Calculated properties

Q: What does scalar-relativistic r2SCAN give for a pair of neutral Mg and Xe atoms in vacuum (lowest electronic state found, interaction energy divided by the bare nuclear Coulomb repulsion) (remark: not checked against measurements)?
A: The screening function (3 Å apart) is 0.000138, the screening function (3.25 Å apart) is 8.23e-05, the screening function (3.5 Å apart) is 4.68e-05, the screening function (3.75 Å apart) is 2.43e-05 and the screening function (4 Å apart) is 1.1e-05.

Q: What does scalar-relativistic r2SCAN give for a pair of neutral Mn and Rb atoms in vacuum (lowest electronic state found, interaction energy divided by the bare nuclear Coulomb repulsion) (remark: not checked against measurements)?
A: The screening function (1.2 Å apart) is 0.00447, the screening function (1.3 Å apart) is 0.00323, the screening function (1.4 Å apart) is 0.00233, the screening function (1.5 Å apart) is 0.00171, the screening function (1.6 Å apart) is 0.00127 and the screening function (1.8 Å apart) is 0.000724.

Task: estimate the scalar-relativistic r2SCAN result for a pair of neutral Cr and La atoms in vacuum (lowest electronic state found, interaction energy divided by the bare nuclear Coulomb repulsion) (remark: not checked against measurements; r2SCAN's free La atom has a configuration that isn't the lowest in CCSD(T)).
Answer: screening function (1.6 Å apart) 0.000517, screening function (1.8 Å apart) 7.37e-05, screening function (2 Å apart) -9.41e-05 and screening function (2.2 Å apart) -0.000145

Q: What does scalar-relativistic r2SCAN give for an isolated pair of neutral Cl and Cd atoms (lowest electronic state found, the interaction energy over the bare nuclei's repulsion) (remark: not checked against measurements; the basis may hold a barely bound electron too tightly)?
A: The screening function (0.45 Å apart) is 0.0765.

Task: estimate the scalar-relativistic r2SCAN result for an isolated system of two neutral krypton atoms (lowest electronic state found, interaction energy divided by the bare nuclear Coulomb repulsion) (remark: this method missed its lab check on noble gases' repulsion below 80 eV).
Answer: screening function (3.5 Å apart) 6.28e-06 and screening function (3.75 Å apart) 6.78e-07

Q: What does scalar-relativistic r2SCAN give for a pair of neutral Pt and Hg atoms in vacuum (lowest electronic state found, interaction energy divided by the bare nuclear Coulomb repulsion) (remark: not checked against measurements; lacks spin-orbit coupling, which matters here)?
A: The screening function (1.2 Å apart) is 0.00200, the screening function (1.3 Å apart) is 0.00141, the screening function (1.4 Å apart) is 0.000978, the screening function (1.5 Å apart) is 0.000671, the screening function (1.6 Å apart) is 0.000451 and the screening function (1.8 Å apart) is 0.000186.

Task: estimate the scalar-relativistic r2SCAN result for a pair of neutral Mg and Cs atoms in vacuum (lowest electronic state found, interaction energy divided by the bare nuclear Coulomb repulsion) (remark: not checked against measurements).
Answer: screening function (0.2 Å apart) 0.240, screening function (0.25 Å apart) 0.185, screening function (0.3 Å apart) 0.148, screening function (0.35 Å apart) 0.120, screening function (0.4 Å apart) 0.0967 and screening function (0.45 Å apart) 0.0789

Q: What does scalar-relativistic r2SCAN give for a pair of neutral Al and Cd atoms in vacuum (lowest electronic state found, interaction energy divided by the bare nuclear Coulomb repulsion) (remark: not checked against measurements)?
A: The screening function (0.2 Å apart) is 0.248, the screening function (0.25 Å apart) is 0.190, the screening function (0.3 Å apart) is 0.151, the screening function (0.35 Å apart) is 0.123, the screening function (0.4 Å apart) is 0.0998 and the screening function (0.45 Å apart) is 0.0806.

Task: estimate the scalar-relativistic r2SCAN result for a pair of neutral Se and I atoms in vacuum (lowest electronic state found, interaction energy divided by the bare nuclear Coulomb repulsion) (remark: not checked against measurements).
Answer: screening function (2.2 Å apart) -0.000150 and screening function (2.4 Å apart) -0.000219

Q: What does scalar-relativistic r2SCAN give for a pair of neutral Be and Ni atoms in vacuum (lowest electronic state found, interaction energy divided by the bare nuclear Coulomb repulsion) (remark: not checked against measurements)?
A: The screening function (0.8 Å apart) is 0.0213, the screening function (0.9 Å apart) is 0.0136, the screening function (1 Å apart) is 0.00867, the screening function (1.1 Å apart) is 0.00536, the screening function (1.2 Å apart) is 0.00305 and the screening function (1.3 Å apart) is 0.00138.

Q: What does scalar-relativistic r2SCAN give for a pair of neutral Li and Co atoms in vacuum (lowest electronic state found, interaction energy divided by the bare nuclear Coulomb repulsion) (remark: not checked against measurements; r2SCAN's free Co atom has a configuration that isn't the lowest in CCSD(T))?
A: The screening function (0.5 Å apart) is 0.0767, the screening function (0.6 Å apart) is 0.0528, the screening function (0.7 Å apart) is 0.0357, the screening function (0.8 Å apart) is 0.0237, the screening function (0.9 Å apart) is 0.0158 and the screening function (1 Å apart) is 0.0105.

Q: What does scalar-relativistic r2SCAN give for a pair of neutral Sb and Pt atoms in vacuum (lowest electronic state found, interaction energy divided by the bare nuclear Coulomb repulsion) (remark: not checked against measurements; lacks spin-orbit coupling, which matters here)?
A: The screening function (1.2 Å apart) is 0.00278, the screening function (1.3 Å apart) is 0.00192, the screening function (1.4 Å apart) is 0.00131, the screening function (1.5 Å apart) is 0.000851, the screening function (1.6 Å apart) is 0.000529 and the screening function (1.8 Å apart) is 0.000141.

Task: estimate the scalar-relativistic r2SCAN result for a pair of neutral Cl and Te atoms in vacuum (lowest electronic state found, interaction energy divided by the bare nuclear Coulomb repulsion) (remark: not checked against measurements).
Answer: screening function (0.6 Å apart) 0.0446, screening function (0.7 Å apart) 0.0311, screening function (0.8 Å apart) 0.0221, screening function (0.9 Å apart) 0.0163, screening function (1 Å apart) 0.0122 and screening function (1.1 Å apart) 0.00910

Task: estimate the scalar-relativistic r2SCAN result for a pair of neutral Ga and Pt atoms in vacuum (lowest electronic state found, interaction energy divided by the bare nuclear Coulomb repulsion) (remark: not checked against measurements; lacks spin-orbit coupling, which matters here).
Answer: screening function (1.6 Å apart) 0.000314, screening function (1.8 Å apart) -3.06e-05 and screening function (2 Å apart) -0.000185

Q: What does scalar-relativistic r2SCAN give for a pair of neutral Fe and Ge atoms in vacuum (lowest electronic state found, interaction energy divided by the bare nuclear Coulomb repulsion) (remark: not checked against measurements)?
A: The screening function (1.2 Å apart) is 0.00365, the screening function (1.3 Å apart) is 0.00238, the screening function (1.4 Å apart) is 0.00150, the screening function (1.5 Å apart) is 0.000886, the screening function (1.6 Å apart) is 0.000453 and the screening function (1.8 Å apart) is -8.94e-05.

Q: What does scalar-relativistic r2SCAN give for a pair of neutral He and Sc atoms in vacuum (lowest electronic state found, interaction energy divided by the bare nuclear Coulomb repulsion) (remark: not checked against measurements)?
A: The screening function (2 Å apart) is 0.00165, the screening function (2.2 Å apart) is 0.00131, the screening function (2.4 Å apart) is 0.00108, the screening function (2.6 Å apart) is 0.000879, the screening function (2.8 Å apart) is 0.000699 and the screening function (3 Å apart) is 0.000542.

Task: estimate the scalar-relativistic r2SCAN result for a pair of neutral V and Rh atoms in vacuum (lowest electronic state found, interaction energy divided by the bare nuclear Coulomb repulsion) (remark: not checked against measurements).
Answer: screening function (0.6 Å apart) 0.0391, screening function (0.7 Å apart) 0.0251 and screening function (0.8 Å apart) 0.0161

Task: estimate the scalar-relativistic r2SCAN result for a pair of neutral H and Co atoms in vacuum (lowest electronic state found, interaction energy divided by the bare nuclear Coulomb repulsion) (remark: not checked against measurements; r2SCAN's free Co atom has a configuration that isn't the lowest in CCSD(T)).
Answer: screening function (0.8 Å apart) 0.0193, screening function (0.9 Å apart) 0.0103, screening function (1 Å apart) 0.00342, screening function (1.1 Å apart) -0.00166 and screening function (1.2 Å apart) -0.00532

Q: What does scalar-relativistic r2SCAN give for a pair of neutral Ti and Cd atoms in vacuum (lowest electronic state found, interaction energy divided by the bare nuclear Coulomb repulsion) (remark: not checked against measurements; r2SCAN's free Ti atom has a configuration that isn't the lowest in CCSD(T))?
A: The screening function (1.6 Å apart) is 0.00139, the screening function (1.8 Å apart) is 0.000718, the screening function (2 Å apart) is 0.000339, the screening function (2.2 Å apart) is 0.000122, the screening function (2.4 Å apart) is 1.18e-06 and the screening function (2.6 Å apart) is -6.09e-05.

Task: estimate the scalar-relativistic r2SCAN result for a pair of neutral Hg and Bi atoms in vacuum (lowest electronic state found, interaction energy divided by the bare nuclear Coulomb repulsion) (remark: not checked against measurements; lacks spin-orbit coupling, which matters here).
Answer: screening function (2 Å apart) 0.000127, screening function (2.2 Å apart) 5.93e-05, screening function (2.4 Å apart) 2.76e-05, screening function (2.6 Å apart) 8.39e-06, screening function (2.8 Å apart) -4.2e-07 and screening function (3 Å apart) -3.93e-06

Task: estimate the scalar-relativistic r2SCAN result for a pair of neutral V and Fe atoms in vacuum (lowest electronic state found, interaction energy divided by the bare nuclear Coulomb repulsion) (remark: not checked against measurements; r2SCAN's free V atom has a configuration that isn't the lowest in CCSD(T)).
Answer: screening function (0.8 Å apart) 0.0142, screening function (0.9 Å apart) 0.00907, screening function (1 Å apart) 0.00564, screening function (1.1 Å apart) 0.00331, screening function (1.2 Å apart) 0.00173 and screening function (1.3 Å apart) 0.000738

Task: estimate the scalar-relativistic r2SCAN result for an isolated pair of neutral P and Ar atoms (lowest electronic state found, the interaction energy over the bare nuclei's repulsion) (remark: not checked against measurements).
Answer: screening function (1.6 Å apart) 0.00295, screening function (1.8 Å apart) 0.00179, screening function (2 Å apart) 0.00130, screening function (2.2 Å apart) 0.00114, screening function (2.4 Å apart) 0.000708 and screening function (2.6 Å apart) 0.000421

Task: estimate the scalar-relativistic r2SCAN result for a pair of neutral Cl and Se atoms in vacuum (lowest electronic state found, interaction energy divided by the bare nuclear Coulomb repulsion) (remark: not checked against measurements).
Answer: screening function (1.1 Å apart) 0.00891, screening function (1.2 Å apart) 0.00612, screening function (1.3 Å apart) 0.00403, screening function (1.4 Å apart) 0.00250, screening function (1.5 Å apart) 0.00140 and screening function (1.6 Å apart) 0.000621

Q: What does scalar-relativistic r2SCAN give for a pair of neutral Ti and Zn atoms in vacuum (lowest electronic state found, interaction energy divided by the bare nuclear Coulomb repulsion) (remark: not checked against measurements; r2SCAN's free Ti atom has a configuration that isn't the lowest in CCSD(T))?
A: The screening function (1.5 Å apart) is 0.00169, the screening function (1.6 Å apart) is 0.00122, the screening function (1.8 Å apart) is 0.000590, the screening function (2 Å apart) is 0.000226, the screening function (2.2 Å apart) is 1.65e-05 and the screening function (2.4 Å apart) is -9.43e-05.

Q: What does scalar-relativistic r2SCAN give for a pair of neutral N and Pt atoms in vacuum (lowest electronic state found, interaction energy divided by the bare nuclear Coulomb repulsion) (remark: not checked against measurements; lacks spin-orbit coupling, which matters here)?
A: The screening function (0.8 Å apart) is 0.0144, the screening function (0.9 Å apart) is 0.00909, the screening function (1 Å apart) is 0.00560, the screening function (1.1 Å apart) is 0.00323, the screening function (1.2 Å apart) is 0.00162 and the screening function (1.3 Å apart) is 0.000529.

Q: What does scalar-relativistic r2SCAN give for an isolated system of two neutral sulfur atoms (lowest electronic state found, interaction energy divided by the bare nuclear Coulomb repulsion) (remark: not checked against measurements)?
A: The screening function (1 Å apart) is 0.0189, the screening function (1.1 Å apart) is 0.0127, the screening function (1.2 Å apart) is 0.00785, the screening function (1.3 Å apart) is 0.00430, the screening function (1.4 Å apart) is 0.00178 and the screening function (1.5 Å apart) is 4.57e-05.

Q: What does scalar-relativistic r2SCAN give for a pair of neutral Ar and Pd atoms in vacuum (lowest electronic state found, interaction energy divided by the bare nuclear Coulomb repulsion) (remark: not checked against measurements)?
A: The screening function (0.6 Å apart) is 0.0433, the screening function (0.7 Å apart) is 0.0304, the screening function (0.8 Å apart) is 0.0205, the screening function (0.9 Å apart) is 0.0138, the screening function (1 Å apart) is 0.00951 and the screening function (1.1 Å apart) is 0.00666.

Q: What does scalar-relativistic r2SCAN give for a pair of neutral Li and Au atoms in vacuum (lowest electronic state found, interaction energy divided by the bare nuclear Coulomb repulsion) (remark: not checked against measurements)?
A: The screening function (0.9 Å apart) is 0.0134, the screening function (1 Å apart) is 0.00936, the screening function (1.1 Å apart) is 0.00642, the screening function (1.2 Å apart) is 0.00428, the screening function (1.3 Å apart) is 0.00270 and the screening function (1.4 Å apart) is 0.00152.

Task: estimate the scalar-relativistic r2SCAN result for a pair of neutral He and B atoms in vacuum (lowest electronic state found, interaction energy divided by the bare nuclear Coulomb repulsion) (remark: not checked against measurements).
Answer: screening function (1.2 Å apart) 0.0175, screening function (1.3 Å apart) 0.0148, screening function (1.4 Å apart) 0.0126, screening function (1.5 Å apart) 0.0106, screening function (1.6 Å apart) 0.00880 and screening function (1.8 Å apart) 0.00584

Q: What does scalar-relativistic r2SCAN give for an isolated pair of neutral Cl and Ni atoms (lowest electronic state found, the interaction energy over the bare nuclei's repulsion) (remark: not checked against measurements)?
A: The screening function (1.8 Å apart) is -0.000855.

Q: What does scalar-relativistic r2SCAN give for a pair of neutral Be and Cd atoms in vacuum (lowest electronic state found, interaction energy divided by the bare nuclear Coulomb repulsion) (remark: not checked against measurements)?
A: The screening function (2.6 Å apart) is -0.000120.

Task: estimate the scalar-relativistic r2SCAN result for a pair of neutral Ne and Ag atoms in vacuum (lowest electronic state found, interaction energy divided by the bare nuclear Coulomb repulsion) (remark: not checked against measurements).
Answer: screening function (0.5 Å apart) 0.0689, screening function (0.6 Å apart) 0.0462, screening function (0.7 Å apart) 0.0319, screening function (0.8 Å apart) 0.0225, screening function (0.9 Å apart) 0.0162 and screening function (1 Å apart) 0.0116